Simulation summary

Al2Ga3Sc3 (Cmcm, #63)
functional: r2SCAN meta-GGA
optical reflectivity R at 450 nm: 48 %
optical reflectivity R at 550 nm: 51 %
optical reflectivity R at 633 nm: 52 %
optical reflectivity R at 650 nm: 53 %

CuRh2B (Cmcm, #63)
functional: r2SCAN meta-GGA
Rh 4d electron count per atom (filled states): 8.2
normalized first moment of the occupied Rh 4d projected density of states about EF: -2.96 eV
Cu 3d electron count per atom (filled states): 9.7
normalized first moment of the occupied Cu 3d projected density of states about EF: -2.46 eV
B 2p electron count per atom (filled states): 2.3
normalized first moment of the occupied B 2p projected density of states about EF: -4.64 eV

Co2NbTa3 (Fmm2, #42)
functional: r2SCAN meta-GGA
mean atomic volume: 15.3 Å³ per atom

V6C2N (P-31m, #162)
functional: r2SCAN meta-GGA
Vzz(V): 3.94 ×10²¹ V/m²
EFG asymmetry parameter η at the V site: 0.81
abs(CQ) for V: 4.96 MHz
V NQR frequency ν_NQR (highest line): 0.988 MHz
Vzz(C): 0.07 ×10²¹ V/m²
EFG asymmetry parameter η at the C site: 0.00